Formula	Space group	Case	Method	Remark	Result
Sc₃AsS₃	P2₁/m, No. 11	-	DFT (PBEsol)	-	mean distance from the Sc site to its first shell of neighbours 2.638 Å
ReB₃ (rhenium triboride)	R3̄m, No. 166	ε_biax = -3% in the (0001) plane	r2SCAN meta-GGA	-	theoretical band gap 0.00 eV
6R-tantalum diselenide	-	under 3 GPa	optB88-vdW	-	density of states within about 0.2 eV of the Fermi level 0.588 states/eV per atom
InGa3Al2As2Sb4	P1	-1% uniaxial strain along [010]	HSE06 hybrid DFT	-	theoretical band gap 1.07 eV
VPd₆In	P4/mmm, No. 123	under 2.5 GPa	rVV10	-	volume 15.7 Å³/atom
Au8AgSn2	C2/m	-	BLYP	doubtful: it includes the strain energy of another functional's geometry	formation energy 0.16 eV/atom
Ti₂Co₂Cu₂InAl	P4̄m2, No. 115	-	r2SCAN meta-GGA	-	density 7.425 g/cm³; mean distance to the nearest neighbour 2.564 Å; lattice constant a 4.216 Å; lattice constant c 6.070 Å; mean distance from the In site to its 8 nearest neighbours 2.667 Å
CsAgBr2F	I4/mmm	-	r2SCAN meta-GGA	-	volume 28.4 Å³/atom
Nb₂Pd₄InGa	Pmmm, No. 47	shear strain of +4.5% between the [001] and [100] directions	HSE06 hybrid DFT	-	theoretical band gap 0.00 eV
V₂SnO₆	P3̄1m, No. 162	(0001)-layered antiferromagnetic order	DFT (PBEsol)	-	density of states within about 0.4 eV of the Fermi level 0.481 states/eV per atom; largest spin moment on one atom 0.626 μB; energy relative to the ferromagnetic start 3.90 meV per V atom
PNi₂GaO₆	R3, No. 146	-	HSE06 hybrid DFT	-	formation energy -1.72 eV/atom
SnTa₃Se₆Te₂	P3m1, No. 156	under 4.5 GPa	N12-SX	-	theoretical band gap 0.00 eV
NiPbH₆	R3̄m, No. 166	-	optB88-vdW	-	bulk modulus 46 GPa
CaYCu₄	F4̄3m, No. 216	-	DFT (PBEsol)	-	Poisson's ratio (Hill average) 0.322; longitudinal speed of sound in a polycrystal 4.512 km/s; transverse speed of sound in a polycrystal 2.313 km/s; elastic Debye temperature 302.9 K
CaTiPb₂O₆	P4mm, No. 99	(001)-plane biaxial strain: +1.5%, cell clamped out of plane	DFT (PBEsol)	-	hole mass (harmonic mean over directions) 0.755 m_e; energy relative to the unstrained cell 4.617 meV/atom; mean in-plane stress, positive in tension 3.741 GPa
C₄H₆N₆S₃	C2/c, No. 15	-	HSE06+D3	-	theoretical smallest direct gap 2.939 eV
C₁₆H₂₈AgN₂O₂	C2/c, No. 15	-	r2SCAN+D3(BJ)	-	formation energy -0.18 eV/atom
W2MoS2Se2Te2	P3m1	-3% biaxial strain in the (0001) plane	rev-vdW-DF2	-	reflectance at 589 nm 41.22 %; refractive index at 589 nm 4.371; extinction coefficient at 589 nm 0.948; refractive index at 193 nm 1.701; extinction coefficient at 193 nm 2.246
BaSr₂Mg₃O₆	C2, No. 5	-	DFT (PBEsol)	-	theoretical band gap 3.06 eV
AlSnO₃	P3̄1m, No. 162	-	vdW-DF3-opt1	-	mean electron effective mass 0.32 m_e
Sc₆Ru₄FeCo	P4/mmm, No. 123	+1% uniaxial deformation along [100]	r2SCAN meta-GGA	doubtful	energy relative to the unstrained cell 0.564 meV/atom; uniaxial stress, positive in tension 0.955 GPa
HfZr2Ag	P4/mmm	+1% biaxial strain in the (110) plane	r2SCAN meta-GGA	-	volume 21.5 Å³/atom
In₂GaAl₂P₅	I4̄m2, No. 119	-	GFN1-xTB (tight binding)	-	volume 23.4 Å³/atom
Ta6C	P-31m	-	DFT-LDA	doubtful: the cell is unstable against strain in DFT	elastic constant C11 -607.8 GPa; elastic constant C12 1166 GPa; elastic constant C13 170.5 GPa; elastic constant C33 370.2 GPa; elastic constant C44 -211.2 GPa
In₄Al₂NAs₅	P3m1, No. 156	ε_biax = -2% in the (0001) plane	DFT (PBEsol)	-	volume 23.4 Å³/atom
Cr₂AlInSe₆	Cm, No. 8	(001)-layered antiferromagnetic order	TM	-	net magnetic moment 0.00 μB/atom
TaSn	P6₃/mmc, No. 194	-	PET-OMAD-S (machine-learned potential)	-	lowest optical phonon at the zone centre (negative if imaginary) 48.36 cm⁻¹
Ti₄W₅	I4/mmm, No. 139	-	MACE-MPA-0 (machine-learned potential)	-	bulk modulus 197 GPa
La₅Sn₂O₁₂	C2/m, No. 12	-	HISS	-	density of states within about 0.4 eV of the Fermi level 0.627 states/eV per atom
RbCrF₃	C2/m, No. 12	-	HSE06 hybrid DFT	-	theoretical band gap 3.37 eV
Ti₄InN₂S	P6̄m2, No. 187	ε_biax = -1.2% in the (112̄0) plane	DFT (PBEsol)	-	theoretical band gap 0.00 eV
CaNiSi₂	P6₃/mmc, No. 194	-	DFT (PBEsol)	-	bulk modulus 89 GPa